First-principles data

crystal & symmetry & case & method & result \\
\hline
Ti$_{3}$CoSi$_{4}$ & Pmmm & pressurized to 16 GPa & RPBE & net magnetic moment μ 0.1 μB per atom \\
alpha-vanadium(V) oxide & - & - & GGA-PBE & CBM effective mass 3.07 m_e \\